Simulation summary

| Crystal | Space group | Functional | Remark | Enthalpy of formation [eV atom⁻¹] | experiment |
|---|---|---|---|---|---|
| monoclinic Fe2Cu2Te3S | C2 | PET-OMat-S (machine-learned potential) | not the ground state | -0.01 | - |
| In4PAs2Sb | R3m | MACE-MPA-0 (machine-learned potential) | - | -0.18 | - |
| rhombohedral SnPbSSe | R3m | PBEsol | - | -0.50 | - |
| trigonal Cu3ZrY2 | P-3m1 | r2SCAN | - | -0.14 | - |
| rhombohedral Bi2Pt2Pd | R-3m | HSE06 | - | -0.37 | - |
| monoclinic BaSe2Te | Cc | PET-MAD-S 1.6+D3(BJ) (machine-learned potential) | doubtful: it relaxed to a cell whose proportions differ from the given one's by over 8% | -1.13 | - |
| orthorhombic Al3P2As | Imm2 | PBEsol | - | -0.53 | - |
| orthorhombic AuCs2Cl | Cmcm | r2SCAN+D3(BJ) | doubtful: it includes the strain energy of another functional's geometry | -1.31 | - |
| monoclinic NbBiPb2O6 | C2/m | MACE-MPA-0 (machine-learned potential) | - | -1.79 | - |
| trigonal ordered Sn0.125Ge0.625Si0.25 | P3m1 | HSE06 | doubtful: it includes the strain energy of another functional's geometry | 0.07 | - |
| triclinic PtSe6Br2 | P-1 | rVV10 | - | -0.19 | - |
| monoclinic Co2MnVTa2 | C2/m | optB88-vdW | doubtful: it includes the strain energy of another functional's geometry | -0.26 | - |
| PtAl | C2/m | PET-OMAD-S (machine-learned potential) | - | -0.97 | PtAl (P213): formation enthalpy = -47.95 kcal/mol (298 K) |
| triclinic Mo3Se3S2Te | P1 | r2SCAN | doubtful: it includes the strain energy of another functional's geometry | -0.60 | - |
| cubic Al3Ge | Fm-3m | vdW-DF-cx | - | 0.14 | - |
| rhombohedral GaIn3Sc3N7 | R3m | PET-OMat-S (machine-learned potential) | - | -0.71 | - |
| orthorhombic ordered InP0.8As0.2 | Imm2 | PBEsol+D3(BJ) | doubtful: it includes the strain energy of another functional's geometry | -0.13 | - |
| orthorhombic TaZrLa2Ge2 | Immm | PBEsol | - | -0.59 | - |
| monoclinic KRbCs2ClF3 | Pm | PBEsol | - | -2.45 | - |
| In3BN4 | P-43m | PBEsol | - | -0.03 | - |
| Ag3In | I4/mmm | r2SCAN | - | -0.05 | - |
| tetragonal Zn3AuZr4 | P4/mmm | OFR2 | doubtful: it includes the strain energy of another functional's geometry | -0.34 | - |
| tetragonal Nb4C3 | I4/mmm | MACE-MPA-0 (machine-learned potential) | - | -0.55 | - |
| cubic TaRbF6 | Fm-3m | PBEsol | - | -3.27 | - |